Simulation summary

When HfO2: monoclinic HfO2 with 2 N added and 1 O removed, in charge state −2, structure 20f412 is calculated with PBEsol, the energy from the start is 0.18 eV.

When the (001)-oriented silicon surface with 1 Al and 3 H as extra atoms (structure no. 885743) is calculated with r²SCAN, the energy from the start is -1.74 eV.